Ca$_2$Pt$_3$AgGe$_4$ (space group P$\bar{4}$m2)
functional: r2SCAN+D3(BJ)
electronic density of states near the Fermi level (within about 0.4 eV): 0.410 states/eV per atom

ordered NbNiGe$_{0.5}$Si$_{0.5}$ (space group P4mm)
functional: r2SCAN+SOC
electronic density of states near the Fermi level (within about 0.4 eV): 0.677 states/eV per atom